Calculated properties

## tetragonal InAl5(110) surface (space group P4/mmm), 10.4 Å thick layer
LDA results
density of states within about 0.2 eV of the Fermi level: 0.445 states/eV per atom

## hexagonal LaIrSn(10-10) surface (space group P-62m), 19.3 Å thick layer
r2SCAN results
density of states within about 0.2 eV of the Fermi level: 0.681 states/eV per atom

## hexagonal Sc2SnN(11-20) surface (space group P63/mmc), 6.5 Å thick layer
LDA results
density of states within about 0.2 eV of the Fermi level: 0.712 states/eV per atom

## MgSc3Pd2, (110) film, about 12 Å thick, with Zn for the outermost Mg
HSE06 results
density of states within about 0.2 eV of the Fermi level: 0.581 states/eV per atom

## monoclinic Ti2Mo3Si4(010) surface (space group P21/c), 13.2 Å thick layer
HSE06 results
density of states within about 0.2 eV of the Fermi level: 0.425 states/eV per atom

## hexagonal Sr2CaAg6(10-10) surface (space group P6/mmm), 7.1 Å thick layer
SCAN+rVV10 results
density of states within about 0.2 eV of the Fermi level: 0.312 states/eV per atom

## hexagonal ScAgGa (space group P63/mmc)
PBEsol results
density of states within about 0.2 eV of the Fermi level: 0.717 states/eV per atom
shear modulus (Hill average): 48.69 GPa
Young's modulus (Hill average): 124.6 GPa
elastic constant C11: 196.6 GPa
elastic constant C12: 73.95 GPa
elastic constant C13: 62.68 GPa

## rhombohedral Ti6GaC(11-20) surface (space group R-3), 7.7 Å thick layer
LDA results
density of states within about 0.2 eV of the Fermi level: 1.360 states/eV per atom

## PtNi3 (space group R-3m), (10-10) surface, 5.3 Å film
BEEF-vdW results
density of states within about 0.2 eV of the Fermi level: 1.647 states/eV per atom
spin polarisation near the Fermi level: -73.60 %
largest spin moment on one atom: 0.855 μB

## tetragonal PtPd3 (space group I4/mmm)
r²SCAN-L results
density of states within about 0.2 eV of the Fermi level: 2.069 states/eV per atom
mean Fermi velocity: 2.538 10⁵ m/s

## tetragonal Ti4TaAl5(110) surface (space group P4/mmm), 5.9 Å thick layer
r2SCAN results
density of states within about 0.2 eV of the Fermi level: 0.969 states/eV per atom

## tetragonal Y2ZrSb3(100) surface (space group I4/mmm), 8.5 Å thick layer
HSE06 results
density of states within about 0.2 eV of the Fermi level: 0.339 states/eV per atom

## zeta-Ti4N3
PBEsol results
density of states within about 0.2 eV of the Fermi level: 0.581 states/eV per atom

## Rh4PtAl5 (space group P4/mmm), (110) surface, 6.2 Å film
PBEsol results
density of states within about 0.2 eV of the Fermi level: 0.455 states/eV per atom

## In2Se, (001)-oriented film, approx. thickness 9 Å, Ag instead of the outermost In
WC results
density of states within about 0.2 eV of the Fermi level: 0.448 states/eV per atom

## tetragonal ScTi2PtN (space group I4/mcm)
r2SCAN results
density of states within about 0.2 eV of the Fermi level: 0.365 states/eV per atom

## hexagonal RhAl3(11-20) surface (space group P63/mmc), 6.4 Å thick layer
PBEsol results
density of states within about 0.2 eV of the Fermi level: 0.340 states/eV per atom

## tetragonal CaRuSn(100) surface (space group P4/nmm), 6.8 Å thick layer
HSE06 results
density of states within about 0.2 eV of the Fermi level: 0.465 states/eV per atom

## tetragonal Ca5RhPd4 (space group P4/mmm)
rev-vdW-DF2 results
density of states within about 0.2 eV of the Fermi level: 0.388 states/eV per atom

## orthorhombic YCoGe2(100) surface (space group Cmcm), 4.1 Å thick layer
HSE06 results
density of states within about 0.2 eV of the Fermi level: 0.484 states/eV per atom

## IrCo, (010)-oriented film, thickness ≈ 8 Å, indexed as {0001} in the underlying hexagonal cell, Ni substituted for the outermost Co
PBEsol results
density of states within about 0.2 eV of the Fermi level: 1.316 states/eV per atom
spin polarisation near the Fermi level: -1.10 %
largest spin moment on one atom: 1.311 μB

## Al5Se8, (001)-oriented film, approx. thickness 10 Å, S instead of the outermost Se
HSE06 results
density of states within about 0.2 eV of the Fermi level: 0.176 states/eV per atom

## tetragonal Ti3Nb2(001) surface (space group I4/mmm), 21.8 Å thick layer
rev-vdW-DF2 results
density of states within about 0.2 eV of the Fermi level: 1.755 states/eV per atom

## orthorhombic MgNiSn2(100) surface (space group Cmmm), 6.9 Å thick layer
PBEsol results
remark: doubtful
density of states within about 0.2 eV of the Fermi level: 0.614 states/eV per atom